Computed values

With r2SCAN+rVV10 shifted to the HSE06 gap, we obtain for C12H10Br2Te (space group I41) an ordinary index no at 589 nm (E ⊥ c) of 2.17 and a refractive index nc at 589 nm of 1.91.
With r2SCAN+rVV10, we obtain for tetragonal RbAmSe4 (space group P4/nbm, tetragonal) a DOS at the Fermi level of 0.35 per eV per atom.
Calculations on monoclinic Nd2ScCrO6 (space group P21/c, monoclinic) with r2SCAN+U yield a Bader partial charge averaged over Nd sites of 2.19 e, a Bader partial charge averaged over Sc sites of 2.05 e, a Bader partial charge averaged over Cr sites of 1.86 e and a Bader partial charge averaged over O sites of -1.38 e.
Calculations on orthorhombic CaPtCd2 (space group Pnma, orthorhombic) with DFT (r2SCAN) yield a dNN(Pt–Cd) of 2.77 Å and a dNN(Ca–Pt) of 2.96 Å.
Calculations on orthorhombic TiPd2Cu (space group Pmmn, orthorhombic) with DFT (r2SCAN) yield a DOS at the Fermi level of 0.49 per eV per atom.
With DFT (r2SCAN), we obtain for monoclinic CrFe2SnC (space group C2/m, monoclinic) a mean atomic volume of 13 Å^3/atom.
Calculations on orthorhombic Sc7Au3N2 (space group Cmmm, orthorhombic) with DFT (r2SCAN) yield a scandium 3d occupation number per atom of 1.8, an EF-referenced center of mass of the occupied Sc 3d partial DOS of -2.06 eV, a gold 5d occupation number per atom of 9.5, an EF-referenced center of mass of the occupied Au 5d partial DOS of -4.64 eV, a nitrogen 2p occupation number per atom of 4.3 and an EF-referenced center of mass of the occupied N 2p partial DOS of -4.25 eV.
With DFT (r2SCAN), we obtain for orthorhombic Sc2PdB6 (space group Pbam, orthorhombic) an electric field gradient Vzz at Pd of 1.96 ×10²¹ V/m², a Pd-site field-gradient asymmetry parameter of 0.39, a Pd quadrupolar coupling magnitude of 31.4 MHz and a frequency of the uppermost Pd NQR line of 9.14 MHz.
With DFT (r2SCAN), we obtain for trigonal CuScS2 (space group P3m1, trigonal) a bulk/shear modulus ratio of 2.22, a longitudinal speed of sound of 6.06 km/s, a speed of sound (transverse waves) of 3.22 km/s, a vm of 3.60 km/s, a Debye temperature (ΘD) of 408 K and a minimal lattice thermal conductivity (k_min) of 1.0 W/mK.
Calculations on monoclinic C14H42CdN4O16 (space group C2, monoclinic) with r2SCAN+rVV10 shifted to the HSE06 gap yield an index of refraction for b-polarized light (589 nm) of 1.55, an index of refraction at 589 nm approximately perpendicular to the bc-plane of 1.60 and a refractive index at 5° from [001] at a wavelength of 589 nm of 1.61.
Calculations on Rh4ZnAl5 (space group P4/mmm) with DFT (r2SCAN) yield an elastic constant C11 of 277 GPa, an elastic constant C12 of 136 GPa, an elastic constant C13 of 135 GPa, an elastic constant C33 of 235 GPa, an elastic constant C44 of 109 GPa and an elastic constant C66 of 95.9 GPa.
Calculations on tetragonal Mg2RhIr2Zn5 (space group P4/mbm, tetragonal) with DFT (r2SCAN) yield a N(EF) including spin-orbit coupling of 0.35 per eV per atom and a cohesive energy with SOC of 3.18 eV per atom.